First-principles data

Calculations on Sb_Te in cubic Hg3Te2Br2 (I2_13, #199) (1-in-8 replacement) with DFT-PBE (remark: doubtful) yield a net μ_spin per cell of 1 μ_B.